DFT results

Calculations on hexagonal NaBeP (P-6m2) with LDA yield an effective mass of electrons of 0.38 mₑ.

With LDA, we obtain for trigonal CaPbSeO6 (P312) an effective mass of electrons of 0.37 mₑ.

Calculations on Mg4ZnSe5 (I4/m) with r²SCAN+D3(BJ) yield an effective mass of electrons of 0.34 mₑ.

With PBEsol, we obtain for tetragonal Be2CdHgTe4 (I-4) (remark: doubtful) an effective mass of electrons of 0.15 mₑ.

Calculations on MgPb3O4 (P-43m) with PBEsol yield an effective mass of electrons of 0.79 mₑ.

Calculations on tetragonal Mg2AlNbO6 (I4/m) with PBEsol yield an effective mass of electrons of 0.38 mₑ.

Calculations on BeCu2Br2Cl2 (Fmm2) with r2SCAN yield an effective mass of electrons of 0.33 mₑ.

With PBEsol, we obtain for rhombohedral Na2ScInCl6 (R3) an effective mass of electrons of 2.46 mₑ.

With PBEsol, we obtain for triclinic InAsS3Se (P1) an effective mass of electrons of 0.80 mₑ.

Calculations on orthorhombic KLiCu2Br4 (I222) with LDA yield an effective mass of electrons of 0.51 mₑ.

With LDA, we obtain for Al4GeO8 (C2/m) an effective mass of electrons of 0.42 mₑ.

Calculations on hexagonal SrHOBr (P6_3mc) with LDA yield an effective mass of electrons of 0.33 mₑ.

Calculations on trigonal CaInP (P3m1) with N12 yield an effective mass of electrons of 0.34 mₑ.

Calculations on rhombohedral CaMgTe2 (R-3m) with MGGAC yield an effective mass of electrons of 0.40 mₑ.

With r²SCAN+D3(BJ), we obtain for monoclinic In3AlS6 (Cm) an effective mass of electrons of 0.58 mₑ.

With LDA, we obtain for rhombohedral SrSnS2 (R-3m) an effective mass of electrons of 0.25 mₑ.

Calculations on rhombohedral BeCd2Zn5Te8 (R3m) with PBEsol yield an effective mass of electrons of 0.09 mₑ.

Calculations on monoclinic Ba4SiGeTe8 (Pm) with PBEsol (remark: doubtful) yield an effective mass of electrons of 0.59 mₑ.

Calculations on monoclinic Na2Al2S3Te (C2) with LDA yield an effective mass of electrons of 0.27 mₑ.

With r2SCAN, we obtain for monoclinic BaSr7Si16 (Pm) an effective mass of electrons of 0.43 mₑ.

Calculations on tetragonal yttrium fluoroselenide (P4/nmm) with r2SCAN yield an effective mass of electrons of 0.40 mₑ.

With PBEsol, we obtain for tetragonal TaSbO5 (P4/nmm) an effective mass of electrons of 0.43 mₑ.

Calculations on MgCd3Se3S (R3m) with PBEsol yield an effective mass of electrons of 0.11 mₑ.

With HSE06, we obtain for rhombohedral ScInCO (R-3m) an effective mass of electrons of 0.33 mₑ.

Calculations on MgLa2ZrO6 (R3) with HSE06 yield an effective mass of electrons of 1.75 mₑ.

With r2SCAN, we obtain for stannite Ag2CdGeSe4 (I-42m) (remark: doubtful: the gap is so narrow that the bands may be inverted) an effective mass of electrons of 0.05 mₑ.

With PBEsol, we obtain for orthorhombic MgCd4SeTe4 (Imm2) an effective mass of electrons of 0.08 mₑ.

Calculations on monoclinic CdSbO2Cl (P2_1/m) with PBEsol yield an effective mass of electrons of 0.74 mₑ.

With MS-B86bl, we obtain for trigonal Mg3STe2 (P-3m1) an effective mass of electrons of 0.26 mₑ.

Calculations on Mg3TeS2 (Cmc21) with TASK yield an effective mass of electrons of 0.28 mₑ.

Calculations on tetragonal RbAgCdTe2 (I-4m2) with PBEsol yield an effective mass of electrons of 0.13 mₑ.

With PBEsol, we obtain for Rb2BiSbO4 (C2) an effective mass of electrons of 0.96 mₑ.